Calculated properties

Formula	Space group	Method	Remark	Result
AlW	Pm-3m	AM05	-	volume per atom 14.8 Å³/atom
Hg2OTe	I-42d	SevenNet-l3i5 (machine-learned potential)	doubtful: it relaxed to a cell whose proportions differ from the given one's by over 8%	formation energy -0.13 eV/atom